Computed values

formula & space group & method & average Ta-site bond length (14 nearest neighbors) [Å] \\
\hline
ordered Ta$_{0.2}$Nb$_{0.8}$ & No. 12 & DFT-r2SCAN & 3.044 \\